- Gd₃Ag₄Ge [I4/mcm]: PBE+U lattice constant a 8.039 Å, lattice constant c 11.79 Å
- WReO₆ [P4/mmm]: DFT-PBE density 7.049 g/cm³, mean distance to the nearest neighbour 1.890 Å, lattice constant a 3.800 Å, lattice constant c 7.603 Å, mean distance from the Re site to its 6 nearest neighbours 1.891 Å
- ordered Sn₀.₂₅Ge₀.₇₅Te [C2/m]: DFT-PBEsol shortest distance from Ge to its first shell of neighbours 2.924 Å, longest distance from Ge to its first shell of neighbours 3.001 Å
- Hf₃Se₅Te, atomically thin sheet, uniaxial strain ε_xx = -0.8%, x ∥ shortest lattice vector: HSE06@PBE calculated smallest direct gap 2.124 eV
- Pb₂ZrTiO₆ [I4mm], +0.5% strain applied along the [001] axis: DFT-PBE calculated band gap 2.29 eV
- Pb₃HfTi₂O₉ [Cmmm]: DFT-PBE (remark: doubtful) hole mass (harmonic mean over directions) 0.463 m_e
- ScAg [P4/nmm]: DFT-r2SCAN density of states within about 0.2 eV of the Fermi level 1.341 states/eV per atom, mean Fermi velocity 1.523 10⁵ m/s
- cubic Li₃Bi, (001)-plane biaxial strain: +1.2%: PBE+D3(BJ) volume 17.5 Å³/atom
- SiGe [Cm], -1.6% biaxial strain in the (010) plane: DFT-PBE calculated smallest direct gap 0.887 eV
- Cd₃S₂Se [P3m1]: DFT-r2SCAN formation energy -0.80 eV/atom
- ordered Sn₀.₈Ge₀.₂Se₂ [P3̄m1], -1.2% strain applied along the [11̄00] axis: PBE+D3(BJ) volume 24.7 Å³/atom
- Au₂AgInSn₄ [Pmn2₁], pressure: 0.5 GPa: DFT-r2SCAN volume 24.3 Å³/atom
- La₂FeTiS₆ [Fm3̄m]: PET-OMAD-S (machine-learned potential) volume 18.9 Å³/atom
- CuInSe₂ [P4̄m2], +3% strain applied along the [001] axis: PBE+D3(BJ) lowest optical phonon at the zone centre (negative if imaginary) 48.34 cm⁻¹
- TaWRu₆ [P4/mmm]: DFT-PBEsol volume 14.1 Å³/atom
- Ce₂NbVO₈ [I4̄]: DFT-PBEsol largest spin moment on one atom 0.668 μB